| formula | symmetry | case | functional | remark | result |
|---|---|---|---|---|---|
| Ta2S | - | tantalum-site vanadium (13-fold site) in a sheet, with 12.5% vanadium | r²SCAN+D3(BJ)-ATM | doubtful: the moment doesn't fit the electron count, so bands are partly filled on this k-mesh | total magnetic moment per cell 1.52 μ_B; largest atomic spin magnetic moment 1.439 μ_B |
| monoclinic Al3In2P2As3 | Cm, no. 8 | neutral aluminum-on-phosphorus antisite defect (next to 4 Al), 30-atom simulation cell | r²SCAN+D3(BJ) | doubtful | total magnetic moment per cell 0.500 μ_B; largest atomic spin magnetic moment 0.042 μ_B |
| monoclinic bismuth vanadium tetraoxide (BiVO4) | C2, no. 5 | bismuth-site lead, on 1 of 4 sublattice sites | DFT-PBEsol | doubtful: it relaxed to a cell whose proportions differ from the given one's by over 8% | total magnetic moment per cell 0.613 μ_B; largest atomic spin magnetic moment 0.057 μ_B |
| monoclinic SiSSe | C2/m, no. 12 | sulfur-site arsenic, with 10% arsenic | r²SCAN+D3(BJ) | - | total magnetic moment per cell 1 μ_B; largest atomic spin magnetic moment 0.381 μ_B |
| trigonal AlIn5P5Sb | P3m1, no. 156 | neutral indium-on-phosphorus antisite defect (site 2 of 5), 48-atom simulation cell | DFT (LDA) | - | total magnetic moment per cell 0.000 μ_B; largest atomic spin magnetic moment 0.000 μ_B |
| cubic AlCu2Ti | Fm-3m, no. 225 | titanium-site vanadium, with 25% vanadium | GAM | doubtful | total magnetic moment per cell 2.295 μ_B |
| orthorhombic selenium monosulfide (SeS) | P212121, no. 19 | sulfur-site phosphorus (site 2 of 2), on 1 of 16 sublattice sites | vdW-DF-C09 | - | total magnetic moment per cell 0.998 μ_B; largest atomic spin magnetic moment 0.396 μ_B |
| rhombohedral VTi2ScO6 | R3, no. 146 | neutral titanium self-interstitial, 40-atom simulation cell | HSE03 | doubtful | total magnetic moment per cell 4 μ_B; largest atomic spin magnetic moment 2.434 μ_B |
| rhombohedral barium metatitanate | R3m, no. 160 | titanium-site sodium, on 1 of 7 sublattice sites | DFT-PBEsol | - | total magnetic moment per cell 2.999 μ_B; largest atomic spin magnetic moment 0.153 μ_B |
| triclinic thallium trichlorostannate (TlSnCl3) | P-1, no. 2 | tin-site gallium, on 1 of 6 sublattice sites | r²SCAN+rVV10 | - | total magnetic moment per cell 0.999 μ_B; largest atomic spin magnetic moment 0.386 μ_B |
| monoclinic TiYSi2O7 | C2, no. 5 | neutral vacancy on the silicon sublattice, 33-atom simulation cell | HLE17 | - | total magnetic moment per cell 1 μ_B; largest atomic spin magnetic moment 0.681 μ_B |
| trigonal Al3In3P4As2 | P3m1, no. 156 | neutral vacancy on the phosphorus sublattice (site 2 of 4), 36-atom simulation cell | r²SCAN+D3(BJ) | doubtful: the moment doesn't fit the electron count, so bands are partly filled on this k-mesh | total magnetic moment per cell 0.875 μ_B; largest atomic spin magnetic moment 0.117 μ_B |
| tetragonal Ge4Si | I41/amd, no. 141 | neutral vacancy on the silicon sublattice, 50-atom simulation cell | DFT-r2SCAN | doubtful | total magnetic moment per cell 0.250 μ_B; largest atomic spin magnetic moment 0.019 μ_B |
| rhombohedral Sr2RbO6I | R-3, no. 148 | iodine-site tellurium, on 1 of 4 sublattice sites | DFT-r2SCAN | - | total magnetic moment per cell 1 μ_B; largest atomic spin magnetic moment 0.156 μ_B |
| rhombohedral MoRaF6 | R-3m, no. 166 | fluorine-site chlorine, on 1 of 18 sublattice sites | TASK | - | total magnetic moment per cell 6 μ_B; largest atomic spin magnetic moment 1.819 μ_B |
| hexagonal Co12Zr2Si7 | P-6, no. 174 | silicon-site antimony (site 1 of 3), on 1 of 14 sublattice sites | r²SCAN+rVV10 | doubtful: the moment doesn't fit the electron count, so bands are partly filled on this k-mesh | total magnetic moment per cell 10.23 μ_B; largest atomic spin magnetic moment 1.223 μ_B |
| stibnite Sb2S3 | Pnma | C substituting for S (2-fold site), 1 in 24 | rVV10 | doubtful | total magnetic moment per cell 0.225 μ_B; largest atomic spin magnetic moment 0.281 μ_B |
| monoclinic MnMg5S6 | C2/m, no. 12 | sulfur-site selenium (site 1 of 2), with 16.7% selenium | mTASK | - | total magnetic moment per cell 5.001 μ_B; largest atomic spin magnetic moment 4.622 μ_B |
| C14 Co2Ta | P63/mmc, no. 194 | cobalt-site zirconium (site 1 of 2), on 1 of 24 sublattice sites | DFT-PBEsol | doubtful: two programs disagree under PBEsol | total magnetic moment per cell 4.767 μ_B |
| triclinic NiY6I10 | P-1, no. 2 | iodine-site tellurium (site 2 of 5), with 5% tellurium | DFT-PBEsol | doubtful: the moment doesn't fit the electron count, so bands are partly filled on this k-mesh | total magnetic moment per cell 0.500 μ_B; largest atomic spin magnetic moment 0.019 μ_B |
| vanadium(IV) selenide (VSe2) | - | selenium-site iodine in a sheet, with 4.17% iodine | DFT-r2SCAN | - | total magnetic moment per cell 13 μ_B; largest atomic spin magnetic moment 1.359 μ_B |
| rhombohedral Mn3ZnO7 | R-3, no. 148 | zinc-site silver, on 1 of 4 sublattice sites | DFT-PBEsol | not the ground state | total magnetic moment per cell 35 μ_B; largest atomic spin magnetic moment 2.522 μ_B |
| rhombohedral InCsF3 | R-3, no. 148 | neutral vacancy on the fluorine sublattice, 30-atom simulation cell | r²SCAN+D3(BJ)-ATM | - | total magnetic moment per cell 1 μ_B; largest atomic spin magnetic moment 0.141 μ_B |
| ilmenite nickel titanium trioxide | R-3, no. 148 | nickel-site tantalum, on 1 of 8 sublattice sites | BEEF-vdW | not the ground state | total magnetic moment per cell 11 μ_B; largest atomic spin magnetic moment 1.404 μ_B |